Computed values

Calculations on Sb substituting for Hf in Hf2Ge (I4/mcm) (1 in 16) with DFT-r2SCAN yield a N(E) within ~0.4 eV of EF of 0.384 states/eV per atom.
Calculations on RbCo3O6 (C2/m) with DFT-r2SCAN yield an enthalpy of formation of -1.38 eV/atom.
With r2SCAN+D3(BJ), we obtain for a neutral Cu_{i} center in orthorhombic HgNO3I (Pnma) (48-atom cell) a net magnetic moment of the simulation cell (spin only) of 1 Bohr magnetons and a maximum local spin moment of 0.180 Bohr magnetons.
Calculations on Ag substituting for Cu in Mo6IrCu (Pm-3) (1 in 4) with DFT-r2SCAN yield a N(E) within ~0.4 eV of EF of 0.950 states/eV per atom.
Calculations on orthorhombic Ga4AlZn2Ba (Immm) with DFT-PBEsol yield a N(E) within ~0.4 eV of EF of 0.284 states/eV per atom.
With r2SCAN+rVV10, we obtain for cubic Ge4Te3Se (Pm-3m) (remark: doubtful: the cell and its end members may not have kept one structure) an energy relative to the composition-weighted average of GeTe and GeSe in their Fm-3m forms of 25.04 meV per atom.
With EAM (force field), we obtain for monoclinic AgPd6Fe2 (C2/m) (remark: without LO-TO splitting) a highest optical phonon frequency at Γ of 218 cm-1.
With rVV10, we obtain for Cu substituting for Pt (3-fold site) in Pt2S3 (R-3m) (1 in 12) a N(E) within ~0.4 eV of EF of 0.292 states/eV per atom.